Simulation summary

[r²SCAN] Zr2Co2Ga (Immm): volume-normalized absorption cross section of a small nanosphere in water (400–700 nm) = 14 μm²/μm³, volume-normalized absorption cross section of a small nanosphere in water (700–1350 nm) = 4.6 μm²/μm³
[r2SCAN+rVV10] Rb4Ag2SbP (Amm2): hole effective mass along [001] = 2.2 m₀, hole effective mass along the a axis = 4.1 m₀, mh* along b = 7.0 m₀